DFT results

ZnInGaO$_4$ (R3m), titanium interstitial by r2SCAN => minimum Ti–O interatomic distance in charge state +3 1.84 Å
ordered Hf$_{0.5}$Zr$_{0.5}$O$_2$ (P2$_1$), titanium interstitial, an ordered alloy by DD-RSH-CAM (remark: this charge state isn't settled) => minimum Ti–O interatomic distance in charge state +4 1.87 Å, minimum Ti–O interatomic distance in charge state +3 1.92 Å, minimum Ti–O interatomic distance in charge state +2 1.94 Å, minimum Ti–O interatomic distance in charge state +1 1.95 Å, minimum Ti–O interatomic distance in charge state 0 2.03 Å
wurtzite BeO (P6$_3$mc), titanium replacing beryllium by HSE06 => minimum Ti–O interatomic distance in charge state -1 1.97 Å, Ti displacement from the ideal lattice site, charge state -1 0.23 Å, minimum Ti–O interatomic distance in charge state -4 1.93 Å, Ti displacement from the ideal lattice site, charge state -4 0.46 Å
m-HfO$_2$, titanium replacing hafnium by DD-RSH-CAM (remark: this charge state isn't settled) => minimum Ti–O interatomic distance in charge state -2 2.13 Å, Ti displacement from the ideal lattice site, charge state -2 0.05 Å
cassiterite (SnO$_2$), titanium interstitial by r2SCAN => minimum Ti–O interatomic distance in charge state +4 1.89 Å, minimum Ti–O interatomic distance in charge state +3 1.94 Å
rhombohedral YOF (R-3m), interstitial Ti by DD-RSH-CAM => minimum Ti–O interatomic distance in charge state +4 1.80 Å, minimum Ti–O interatomic distance in charge state +3 2.00 Å, minimum Ti–O interatomic distance in charge state +2 2.17 Å, minimum Ti–F interatomic distance in charge state +1 2.22 Å, minimum Ti–O interatomic distance in charge state 0 2.29 Å
orthorhombic PbZrO$_3$, titanium replacing zirconium by DD-RSH-CAM (remark: this charge state isn't settled) => minimum Ti–O interatomic distance in charge state -3 1.98 Å, Ti displacement from the ideal lattice site, charge state -3 0.06 Å
zircon-type ZrSiO$_4$, titanium replacing zirconium by DD-RSH-CAM (remark: this charge state isn't settled) => minimum Ti–O interatomic distance in charge state -2 2.14 Å, Ti displacement from the ideal lattice site, charge state -2 0.15 Å